The (001) surface plane of zirconium titanium nitride Zr$_{2}$TiN (Immm) was studied in BEEF-vdW, on RPBE's structures, where its BEEF-vdW hydrogen adsorption energy E$_{ads}$ equals -1.04 eV.

Al-site Zn (ZnAl) in silver magnesium aluminum telluride AgMg$_{2}$AlTe$_{4}$ (I$\bar{4}$2m) was studied in r²SCAN+rVV10, against HSE06's band edges, where its donor ionisation energy (E$_{C}$ − E$_{D}$) equals 2.45 eV, its acceptor level above the VBM equals 0.23 eV and its trap depth of the deepest defect level, relative to the nearest band edge equals 0.23 eV.

Within a search for hops corrected in HSE06 (with a learned potential, which alone relaxed some or all structures), Bi$_{2}$Ge$_{2}$O$_{7}$ (C2/m) (remark: here with no correction for the supercell's size) is found to have a HSE06 migration barrier of interstitial Cu along the lowest-energy path of 0.431 eV.

Within DFT (PBEsol), the (30$\bar{3}$4) surface plane of La$_{3}$MgBi$_{5}$ intermetallic (P6$_{3}$/mcm) is found to have an electron work function of 3.84 eV.

Within HSE06 hybrid DFT, BaSrLaBiO6 (Pc) is found to have a calculated minimum direct energy gap of 3.94 eV, a calculated band gap in the presence of spin-orbit coupling of 3.63 eV, a density of 6.80 g cm⁻³ and a ΔE vs. competing phases of 7 meV/atom.

BaZnBi$_{2}$ intermetallic (I4/mmm) was studied in r2SCAN meta-GGA, where its average energy of a set of vacancies equals 0.86 eV.

Ag$_{16}$Mg$_{7}$HgGe$_{8}$O$_{32}$ (I$\bar{4}$) was studied in r2SCAN meta-GGA, where its net magnetization equals 0.00 μB/atom.

Within r2SCAN meta-GGA, the hafnium nitride Hf$_{5}$N$_{4}$ (C2/m) (no spin) is found to have a formation energy from the elements of -1.70 eV per atom.

Within r²SCAN+rVV10, Sr$_{3}$Ga$_{2}$ intermetallic (C2/m) is found to have an atomic volume of 34.7 Å³ per atom.

The (011) surface plane of AuCd-type NbPt was studied in r2SCAN meta-GGA, where its electron work function equals 4.53 eV.

IrSi$_{3}$P$_{3}$ (P1) was studied in r²SCAN+rVV10, where its formation energy from the elements equals -0.42 eV per atom.

Within r2SCAN meta-GGA, Sc3ReO (C2/m) is found to have an atomic volume of 16.2 Å³ per atom.